When Ti2Mo2Rh (I4/mmm) is calculated with BEEF-vdW, the electronic DOS in a window of about ±0.2 eV centered on the Fermi energy is 0.468 states/eV per atom.
We ran HSEsol on a (11-20) surface slab of HgZn2S3 (roughly 8 angstroms thick, using the ordered phase's crystallographic axes, outermost sulfur atoms replaced by selenium) and found that its calculated bandgap is 2.60 eV.
We ran PBEsol+DMFT on the (0001) surface of Fe3As (P63/mmc, #194) (6.3 Å slab) and found that its largest persistent d-electron local moment in the paramagnet is 2.345 μ_B and its largest instantaneous d-electron local moment is 2.637 μ_B.
We ran DFT (PBEsol) on the point defect V_S⁰ (site 1 of 3) in Cd3Hg3S5Te (Cm, #8) (36-atom host supercell, chemical potentials taken from the elemental phases) and found that its E_f is 1.69 eV.
When the (001) surface of TiV3 (Cmcm, #63) (8.4 Å slab) is calculated with DFT (PBEsol), the E_vac − EF is 4.58 eV.
We ran r²SCAN+D3(BJ) on the point defect Sn_Ge⁰ in ordered Sn0.5Ge0.5Se2 (P-42c, #112) (24-atom simulation cell) and found that its calculated width of the largest electronic gap close to EF is 1.037 eV and its calculated energy gap between occupied and unoccupied states is 1.037 eV.
When YScSb2 (P-3m1, #164) is calculated with DFT (PBEsol), the electronic DOS in a window of about ±0.2 eV centered on the Fermi energy is 0.227 states/eV per atom, the mean Fermi speed is 5.146 10⁵ m/s, the arithmetic mean of the Voigt and Reuss shear moduli is 38.60 GPa, the E_VRH is 97.34 GPa, the c11 is 97.32 GPa and the c12 is 46.50 GPa.
We ran DFT (PBEsol) on the point defect Br_Te in La6RhTe2 (P-62m, #189) (16.7% Br substitution) and found that its electronic DOS in a window of about ±0.4 eV centered on the Fermi energy is 0.968 states/eV per atom.